Computed values

CaCuIn₂ [Cmcm] by r²SCAN+rVV10 -> flat-surface solar absorptance 39 %, −Re(ε)/Im(ε) at a wavelength of 555 nm 0.11, power reflection coefficient at 555 nm 59 %, light transmittance τv of a layer of thickness 10 nm under daylight illumination 19 %, reflectivity difference ΔR between polarisations at λ = 555 nm 8 points, middle principal plasma frequency normalised by the highest 0.86
Nb₃N₄ [P6₃/m] by r²SCAN -> flat-surface solar absorptance 54 %, −Re(ε)/Im(ε) at a wavelength of 800 nm 0.00, power reflection coefficient at 800 nm 49 %, light transmittance τv of a layer of thickness 10 nm under daylight illumination 38 %, reflectivity difference ΔR between polarisations at λ = 800 nm 1 points, middle principal plasma frequency normalised by the highest 1
CaNiSi [Pnma] by r²SCAN -> flat-surface solar absorptance 45 %, −Re(ε)/Im(ε) at a wavelength of 633 nm 0.05, power reflection coefficient at 633 nm 40 %, light transmittance τv of a layer of thickness 10 nm under daylight illumination 42 %, reflectivity difference ΔR between polarisations at λ = 633 nm 11 points, color coordinate difference a* − b* 4
BaNi₂Ge₂ [I4/mmm] by r²SCAN -> flat-surface solar absorptance 46 %, light transmittance τv of a layer of thickness 200 nm under daylight illumination 0.0 %
CaTlIn [P6₃mc] by r²SCAN -> flat-surface solar absorptance 38 %, −Re(ε)/Im(ε) at a wavelength of 300 nm 1.02, power reflection coefficient at 300 nm 63 %, light transmittance τv of a layer of thickness 10 nm under daylight illumination 11 %, reflectivity difference ΔR between polarisations at λ = 300 nm 17 points
CaMgIn₄ [P4/mmm] by r²SCAN -> flat-surface solar absorptance 17 %, −Re(ε)/Im(ε) at a wavelength of 300 nm 1.46, power reflection coefficient at 300 nm 68 %, light transmittance τv of a layer of thickness 10 nm under daylight illumination 20 %
TlTe₃ [Cmcm] by r²SCAN+rVV10 -> flat-surface solar absorptance 32 %, −Re(ε)/Im(ε) at a wavelength of 633 nm 4.08, power reflection coefficient at 633 nm 72 %
MgAuGa [P-62m] by r²SCAN -> flat-surface solar absorptance 28 %, −Re(ε)/Im(ε) at a wavelength of 633 nm 0.69, power reflection coefficient at 633 nm 66 %, light transmittance τv of a layer of thickness 10 nm under daylight illumination 23 %, reflectivity difference ΔR between polarisations at λ = 633 nm 16 points, middle principal plasma frequency normalised by the highest 0.87
Sc₂PbC MAX phase by r²SCAN+rVV10 -> flat-surface solar absorptance 48 %, −Re(ε)/Im(ε) at a wavelength of 633 nm 0.00, power reflection coefficient at 633 nm 54 %, light transmittance τv of a layer of thickness 10 nm under daylight illumination 31 %, reflectivity difference ΔR between polarisations at λ = 633 nm 20 points
Th₂Pd₂In [P4/mbm] by r²SCAN -> flat-surface solar absorptance 41 %, −Re(ε)/Im(ε) at a wavelength of 633 nm 0.09, power reflection coefficient at 633 nm 55 %, light transmittance τv of a layer of thickness 10 nm under daylight illumination 26 %
SrIn₃ [Pm-3m] by r²SCAN -> flat-surface solar absorptance 17 %, −Re(ε)/Im(ε) at a wavelength of 532 nm 2.07, power reflection coefficient at 532 nm 82 %, light transmittance τv of a layer of thickness 10 nm under daylight illumination 26 %, reflectivity difference ΔR between polarisations at λ = 532 nm 0 points
IrAlSi [F-43m] by r²SCAN -> flat-surface solar absorptance 29 %, −Re(ε)/Im(ε) at a wavelength of 532 nm 0.32, power reflection coefficient at 532 nm 42 %, light transmittance τv of a layer of thickness 10 nm under daylight illumination 52 %, reflectivity difference ΔR between polarisations at λ = 532 nm 0 points